First-principles data

Q: What does EAM (force field) give for Ti4TaAl5 (P4/mmm, tetragonal) (+1.6% biaxial strain in the (001) plane, other dimensions held) (remark: doubtful: it relaxed to a cell whose proportions differ from the given one's by over 8%)?
A: The strain energy E_s is 4.849 meV atom⁻¹ and the half-trace of the in-plane stress tensor (compression negative) is 2.602 GPa.